Calculated properties

Compound  Theory  Remark  n-type Schottky barrier height [eV]  p-type Schottky barrier height [eV]
iridium (111)/1L-WSe2  r²SCAN+rVV10 with HSE06 band edges  this method failed a lab check: a barrier's change between two contacts, against spectra  0.985  0.764